{"compound": "PtGa", "system": "(001) slab, about 8 Å thick, with Co for the outermost Pt", "method": "GGA-PBE", "magnetization M [μB/atom]": 0.18}
{"compound": "CoPt", "system": "(112̄0) slab, about 8 Å thick ({110} on the underlying cubic axes), with Ni for the outermost Co", "method": "r²SCAN", "magnetization M [μB/atom]": 1.04}